At the DFT (r2SCAN) level, Ba5 O6 Sr1 (C2/m) shows a Frohlich mass (hole) of 1.7 m_0 and an electron effective mass in the Fröhlich model of 0.54 m_0.
According to DFT (r2SCAN), Ag1 Al1 S1 Se1 (Cc) has a distance to the convex hull of 4 meV per atom, a cohesive energy of 3.81 eV/atom and a theoretical density of 4.47 g/cc.
At the DFT (r2SCAN) level, TiRhBi (F-43m) shows a F_vib(50 K) of 29 meV per atom, a F_vib(100 K) of 25 meV per atom, a F_vib(200 K) of 5 meV per atom, a F_vib(298 K) of -25 meV per atom, a F_vib(600 K) of -163 meV per atom and a F_vib(1000 K) of -405 meV per atom.
At the DFT (r2SCAN) level, silver indium tungstate (P2/c) shows a position of the strongest infrared absorption band of 582 1/cm, an intensity of the strongest IR band of 1718 km/mol, a total integrated IR intensity of 11106 km/mol and a frequency of the highest polar LO mode of 947 1/cm.